First-principles data

monoclinic C20H8O2 (P2_1/c); RS-DDH; computed smallest direct gap 3.302 eV
Mg2SiO4 (P-3m1), -2.4% biaxial strain in the (0001) plane; PBEsol; computed smallest direct gap 4.853 eV [measured: unstrained Mg2SiO4 (forsterite, Pnma): band gap = 8.4 eV (single crystal)]
trigonal W2RuCo2Si4 (P3m1); SCAN; computed smallest direct gap 0.860 eV
Al2NP (R3m), at 4 GPa; LC-ωPBE (remark: doubtful); computed smallest direct gap 5.324 eV
tetragonal Pb3Hg2S4Se (I-4m2); HSE06; computed smallest direct gap 1.380 eV
monoclinic C18H16S2 (P2_1/c); HSE06+D3(BJ); computed smallest direct gap 3.521 eV
monoclinic PbGe3O8 (C2/m), ε_[010] = -1.6%, uniaxial; BLYP; computed smallest direct gap 0.325 eV
cubic CaSiO3 perovskite; PBEsol; computed smallest direct gap 4.942 eV
Al8As3Sb5 (R3m), at 8 GPa; HSE06; computed smallest direct gap 1.348 eV
rhombohedral Sb2Se2Te (R-3m), ε_[0001] = -2%, uniaxial; HSE06+D3; computed smallest direct gap 0.757 eV; energy relative to the unstrained cell 1.060 meV/atom; uniaxial stress, positive in tension -0.561 GPa
tetragonal ZnBiNO (P4/nmm), 12 GPa; PBEsol; computed smallest direct gap 0.753 eV
monoclinic LaLi2BiS4 (P2/m); HSE06; computed smallest direct gap 2.998 eV